Calculated properties

We ran r2SCAN+rVV10 on RbCd3As3 (Pm-3n) and found that its density is 5.21 g/cm3, its energy above the convex hull of competing phases is 154 meV atom⁻¹, its crystal binding energy relative to isolated atoms is 2.19 eV per atom and its DOS(EF) is 0.64 per eV per atom.

When LaIBr2 (Cmcm) is calculated with r2SCAN+rVV10, the density is 5.45 g/cm3, the energy above the convex hull of competing phases is 12 meV atom⁻¹ and the crystal binding energy relative to isolated atoms is 4.27 eV per atom.

We ran r2SCAN+U on MgNi3O6 (R3) and found that its density is 5.37 g/cm3.

We ran r²SCAN on Gd2AlGe6 (C2/m) and found that its density is 7.01 g/cm3, its energy above the convex hull of competing phases is 33 meV atom⁻¹, its crystal binding energy relative to isolated atoms is 4.31 eV per atom and its DOS(EF) is 0.26 per eV per atom.

When VCrGeC (P63mc) is calculated with PBE, the density is 6.74 g/cm3, the energy above the convex hull of competing phases is 16 meV atom⁻¹, the crystal binding energy relative to isolated atoms is 5.56 eV per atom and the DOS(EF) is 0.98 per eV per atom.

When NiCoO4 (P2/m) is calculated with r2SCAN+U, the density is 4.85 g/cm3 and the energy above the convex hull of competing phases is 159 meV atom⁻¹.

When TiSi2 (Fddd) is measured, the density is 4.15 g/cm³ (orthorhombic, theoretical density). We ran PBE on C54-titanium disilicide and found that its density is 4.06 g/cm3, its energy above the convex hull of competing phases is 7 meV atom⁻¹, its crystal binding energy relative to isolated atoms is 5.36 eV per atom and its DOS(EF) is 0.39 per eV per atom.

We ran r²SCAN on Cr5GaGe2 (I4/mcm) (nonmagnetic calculation) and found that its density is 7.92 g/cm3, its crystal binding energy relative to isolated atoms is 3.32 eV per atom and its DOS(EF) is 0.867 per eV per atom.

As measured, BaAl2O4 (P63) has a density of 3.99 g/cm³. We ran PBE on high-temperature hexagonal barium aluminum oxide and found that its density is 3.96 g/cm3, its energy above the convex hull of competing phases is 6 meV atom⁻¹ and its crystal binding energy relative to isolated atoms is 6.07 eV per atom.

We ran r²SCAN on NaCaYF6 (P3) and found that its density is 4.05 g/cm3, its energy above the convex hull of competing phases is -6 meV atom⁻¹ and its crystal binding energy relative to isolated atoms is 5.49 eV per atom.

We ran PBE on Li2MnF5 (C2/c) and found that its density is 3.05 g/cm3, its energy above the convex hull of competing phases is -9 meV atom⁻¹ and its crystal binding energy relative to isolated atoms is 4.33 eV per atom.

In experiments on CuCl2·2H2O (Pmna), the density is 2540 kg/m³ (298 K). We ran r2SCAN+rVV10 on CuCl2·2H2O (Pmna) and found that its density is 2.65 g/cm3, its energy above the convex hull of competing phases is -2 meV atom⁻¹ and its crystal binding energy relative to isolated atoms is 3.40 eV per atom.